Calculated properties

formula	case	theory	remark	final-state energy on the reaction path, measured from the unreacted neutral site and isolated H2O [eV]
vacant O site near the interface of SiO2 on both polar faces of GaN	1.1 Å into the amorphous SiO2 from interface 2, the N face, (000-1), of GaN against SiO2, total charge 0, reaction: Si-Si + H2O → Si-OH + H-Si	r2SCAN+rVV10	one path at one site in one model; an end point may not be fully relaxed; the path dips below its end; not checked against measurements	-0.15
regular Si–N bond, near-interface, Si3N4 on Al0.25Ga0.75N polar faces	1.1 Å into the amorphous Si3N4 from interface 2, the N face, (000-1), of Al0.25Ga0.75N against Si3N4, total charge 0, reaction: Si-N + H2O → Si-OH + H-N	RPBE	one path at one site in one model; the bonds that change differ from those named; an end point may not be fully relaxed; may include a change elsewhere in the stack; the path dips below its end; not checked against measurements	1.18